Computed values

crystal  space group  theory  result
rhombohedral La₂Mg₂Pd₉Al₆  R3̄m, rhombohedral  PBE  mass per unit volume 7.20 g/cm3; cohesive energy 4.26 eV per atom; electronic density of states at the Fermi level N(EF) 0.44 per eV per atom
monoclinic BaFe₂Ti₂O₈  C2/m, monoclinic  r2SCAN+U  calculated energy gap 2.57 eV